| Formula | Symmetry | Functional | Reflectance trough wavelength [nm] | Reflectance at the local minimum of the reflection spectrum [%] |
|---|---|---|---|---|
| tetragonal YRh2Ga | P4/mmm, #123 | r2SCAN meta-GGA | 610 | 51 |
| tetragonal NbVMo4 | P4/mmm, #123 | r2SCAN meta-GGA | 400 | 54 |
| orthorhombic tricopper arsenide | Pmmn, #59 | r2SCAN meta-GGA | 720 | 59 |
| cubic Ti3CuC | Pm-3m, #221 | r2SCAN meta-GGA | 450 | 46 |
| tetragonal FeCo2 | I4/mmm, #139 | r2SCAN meta-GGA | 520 | 46 |
| tetragonal NbRhAuZn | P4mm, #99 | r2SCAN meta-GGA | 400 | 46 |
| YScPdZn | F-43m | r2SCAN meta-GGA | 420 | 21 |
| orthorhombic ScMgZn3 | Cmcm, #63 | r2SCAN meta-GGA | 530 | 56 |
| tetragonal Mn2CoNi2PtAl2 | P-4m2, #115 | r2SCAN meta-GGA | 420 | 38 |
| tetragonal Sr2IrInC | P4/mmm, #123 | r2SCAN meta-GGA | 410 | 37 |
| tetragonal SrCaZn2Bi4 | I4mm, #107 | r2SCAN+rVV10 | 710 | 34 |
| hexagonal Ti5Ga | P-62m, #189 | r2SCAN meta-GGA | 400 | 50 |
| rhombohedral Ca3Pd4 | R-3, #148 | r2SCAN meta-GGA | 460 | 37 |
| Ca2Ag3Zn | Fmmm | r2SCAN meta-GGA | 740 | 60 |
| Y2AgGa2 | P4/mbm | r2SCAN meta-GGA | 510 | 40 |
| MgCoGa3 | Pnma | r2SCAN meta-GGA | 620 | 54 |
| monoclinic AgBiO(AsO4) | C2/c, #15 | r2SCAN meta-GGA | 580 | 10 |
| tetragonal Sc2ZrInO | P4/mmm, #123 | r2SCAN meta-GGA | 530 | 50 |
| hexagonal Pt2InBi | P-6m2, #187 | r2SCAN meta-GGA | 450 | 53 |
| AlIrO4 | Cmmm | r2SCAN meta-GGA | 700 | 17 |
| trigonal Sc3AsS2 | P-3m1, #164 | r2SCAN meta-GGA | 660 | 19 |
| tetragonal La2Pd4SnSi3 | P-4m2, #115 | r2SCAN meta-GGA | 400 | 31 |
| hexagonal Zr3NiAu2Al3 | P-62m, #189 | r2SCAN meta-GGA | 400 | 46 |
| orthorhombic ScPd3Sn | Cmcm, #63 | r2SCAN meta-GGA | 400 | 40 |